a-SiO_x with x = 1.75 (simulation cell: Si40O70), reaction Si-O + HBr → Si-Br + H-O of one molecule with one Si-O bond, single typical bond, r = 1.63 Å, nearest neighbors 3 O + 1 Si for the attacked Si and 2 Si for the leaving O, θ(Si–O–Si) = 147° by rev-vdW-DF2 on r2SCAN+rVV10 geometries (remark: not checked against measurements; the glass is a bond-switching model) → energy of the pre-reaction complex relative to the gas-phase molecule and the bare glass 0.85 eV
amorphous GeS2 network, reaction S-S + H2O → S-OH + H-S of one molecule with one S-S bond, one 2.06 Å S–S bond picked for a low transition state, attacked S bonded to 1 S and 1 Ge, leaving S bonded to 1 S and 1 Ge at 106° to the bond by PBE0-D3(BJ) on r2SCAN+rVV10 geometries (remark: not checked against measurements; a learned potential made the glass) → energy of the pre-reaction complex relative to the gas-phase molecule and the bare glass -0.28 eV
amorphous GeSe2 network, reaction Ge-Se + HCl → Ge-Cl + H-Se of one molecule with one Ge-Se bond, breaking one 2.5 Å bond, chosen for its low saddle-point energy, between an attacked Ge with 3 Se ligands and a leaving Se linking 2 Ge at an angle of 93° by r2SCAN+rVV10 (remark: not checked against measurements; a learned potential made the glass) → energy of the pre-reaction complex relative to the gas-phase molecule and the bare glass -0.42 eV
amorphous Si4O5N2 network, reaction Si-O + H2 → Si-H + H-O of one molecule with one Si-O bond, one representative site, d(Si–O) = 1.63 Å, ∠Si–O–Si = 152°, attacked Si bound to 2 O + 2 N, leaving O to 2 Si by r2SCAN+rVV10 (remark: not checked against measurements; a learned potential made the glass) → energy of the pre-reaction complex relative to the gas-phase molecule and the bare glass -0.14 eV
amorphous GeO2 network, reaction Ge-O + NH3 → Ge-NH2 + H-O of one molecule with one Ge-O bond, attack on Ge bonded to 4 O, cleaving one 1.76 Å bond to O that bridges 2 Ge at 142°, site chosen for low product energy by PBE0-D3(BJ) on r2SCAN+rVV10 geometries (remark: not checked against measurements; a learned potential made the glass) → energy of the pre-reaction complex relative to the gas-phase molecule and the bare glass -0.52 eV
amorphous MgAl2O4, reaction Al-O + HF → Al-F + H-O of one molecule with one Al-O bond, at one 1.84 Å bond picked for a low transition state, with the attacked Al bonded to 5 O, and the leaving O to 2 Al and 1 Mg at angles of 94° and 141° to the bond by rev-vdW-DF2 on r2SCAN+rVV10 geometries (remark: not checked against measurements; a learned potential made the glass; the search is unsure in glasses with a metal) → energy of the pre-reaction complex relative to the gas-phase molecule and the bare glass -0.45 eV
amorphous SiOCN with 11% H (modelled as Si40O40N18C10H14), reaction Si-O + HCl → Si-Cl + H-O of one molecule with one Si-O bond, at one 1.66 Å bond picked as typical, with the attacked Si bonded to 2 O, 1 N and 1 C, and the leaving O to 2 Si at an angle of 120° to the bond by r2SCAN+rVV10 (remark: not checked against measurements; the glass is a bond-switching model) → energy of the pre-reaction complex relative to the gas-phase molecule and the bare glass -0.11 eV
amorphous ZrO2 network, reaction Zr-O + CH3OH → Zr-OCH3 + H-O of one molecule with one Zr-O bond, bond length 2.18 Å, site chosen for a low product, attacked atom Zr (6 O), leaving atom O (4 Zr, at 100°, 103° and 106° to the bond) by r2SCAN on r2SCAN+rVV10 geometries (remark: not checked against measurements; a learned potential made the glass; other bonds change too; the search is unsure in glasses with a metal) → energy of the pre-reaction complex relative to the gas-phase molecule and the bare glass 0.85 eV
borophosphosilicate glass with three B and two P to 14 Si (modelled as Si28B6P4O75), reaction B-O + HBr → B-Br + H-O of one molecule with one B-O bond, at one 1.37 Å bond picked for a low transition state, with the attacked B bonded to 3 O, and the leaving O to 1 B and 1 Si at an angle of 118° to the bond by r2SCAN+rVV10 (remark: not checked against measurements; the glass is a bond-switching model) → energy of the pre-reaction complex relative to the gas-phase molecule and the bare glass -0.41 eV
amorphous SrTiO3 network, reaction Sr-O + NH3 → Sr-NH2 + H-O of one molecule with one Sr-O bond, single typical site, bond length 2.5 Å, first shell of target Sr: 8 O, of leaving O: 1 Ti and 3 Sr, angles to the bond at O: 94°, 106°, 114° by rev-vdW-DF2 on r2SCAN+rVV10 geometries (remark: not checked against measurements; a learned potential made the glass; other bonds change too; the search is unsure in glasses with a metal) → energy of the pre-reaction complex relative to the gas-phase molecule and the bare glass 0.88 eV
amorphous Si52N56H16 (a model of Si-rich SiN:H at 13 at.% H concentration), reaction Si-H + H2 → Si-H + H2 of one molecule with one Si-H bond, typical Si–H bond (1.46 Å), Si coordinated by 1 H + 2 N + 1 Si, leaving H bonded to 1 Si by rev-vdW-DF2 on r2SCAN+rVV10 geometries (remark: not checked against measurements; the glass is a bond-switching model) → energy of the pre-reaction complex relative to the gas-phase molecule and the bare glass 0.10 eV
amorphous CaMgSi2O6 network, reaction Si-O + NH3 → Si-NH2 + H-O of one molecule with one Si-O bond, at one 1.6 Å bond picked as typical, with the attacked Si bonded to 4 O, and the leaving O to 1 Si, 1 Mg and 1 Ca at angles of 118° and 144° to the bond by r2SCAN on r2SCAN+rVV10 geometries (remark: not checked against measurements; a learned potential made the glass; other bonds change too; the search is unsure in glasses with a metal) → energy of the pre-reaction complex relative to the gas-phase molecule and the bare glass 0.82 eV